Calculated properties

Crystal, Symmetry, Theory, Volume [Å³ per atom]
YScMg4Zn2, P-4m2, DFT-r2SCAN, 20.6